Crystal	Space group	System	Functional	Volume [Å³/atom]
AlB<sub>3</sub>N<sub>4</sub>	C2/m	+1% biaxial strain in the (001) plane	r2SCAN+rVV10	9.1